r2SCAN+rVV10 run on wurtzite AlN with Be on 8.33% of the cation sites and O on 8.33% of the anion sites, stress-free, one quasi-random Al44Be4N44O4 cell finished: mean Bader charge of Al = 2.50 e, mean Bader charge of Be = 1.74 e, mean Bader charge of N = -2.50 e, mean Bader charge of O = -1.76 e